trigonal GaN2Y (#164) / LDA (remark: doubtful: the gap is so narrow that the bands may be inverted) / hole effective mass (harmonic mean over directions) 0.407 m0
Sr2As2O2S3 (C2/m) / r2SCAN / hole effective mass (harmonic mean over directions) 0.383 m0
palmierite-type O8Sr3V2, +1.5% biaxial strain in the (0001) plane / HSE06 (remark: doubtful) / hole effective mass (harmonic mean over directions) 2.235 m0
triclinic C22H25Br2NO2S2Pb (#2) / rVV10 / hole effective mass (harmonic mean over directions) 3.866 m0 / Hill shear modulus 1.98 GPa / Young's modulus (Voigt–Reuss–Hill average) 5.57 GPa / ν (Hill average) 0.405
cubic Cl6TiZn (#225) / TASK (remark: doubtful) / hole effective mass (harmonic mean over directions) 1.330 m0
tetragonal GeO8SiTi2 (#82), on the lattice of Zr2GeSiO8 / r2SCAN (remark: doubtful) / hole effective mass (harmonic mean over directions) 1.880 m0
monoclinic C28H14O6 (#14), at 2 GPa / r2SCAN / hole effective mass (harmonic mean over directions) 2.152 m0
rhombohedral Mn2O6TiZn (#146) / PBEsol / hole effective mass (harmonic mean over directions) 1.165 m0 / maximum atom-resolved spin moment 3.759 Bohr magnetons